First-principles data

Calculations on ordered GeSe0.5S1.5 (space group I-42d, #122) with HSEsol yield a calculated smallest valence-to-conduction band separation at the same k-point of 3.64 eV, a mass density of 1.86 g/cm³ and a ΔE vs. competing phases of 15 meV per atom. With r²SCAN+U, we obtain for Ni2MnO4 (space group Imma, #74) (remark: the magnetic order is undecided) a maximum local magnetic moment of 2.64 μB, a μ_0M_s of 0.16 T and an energetic preference for ferromagnetism over the lowest-lying alternative ordering of -48.4 meV per magnetic atom.